Simulation summary

ordered MoS0.5Te1.5 in P-3m1, point defect In_Mo (next to 6 Te), 1-in-12 replacement | rev-vdW-DF2 (remark: doubtful) | ΔE_sub: 3.20 eV